Calculated properties

## InScGe₂O₇ in C2, no. 5
r2SCAN+rVV10 results
V/N: 13 Å³ per atom

## IrPt₃ in I4/mmm, no. 139
DFT-PBEsol results
basal-plane resistivity due to electron-phonon scattering at 300 K: 11.24 uOhm cm
c-axis electron-phonon resistivity at 300 K: 17.18 uOhm cm
dimensionless electron–phonon coupling λel-ph: 0.596
electron mean free path (EMFP) at 300 K: 4.354 nm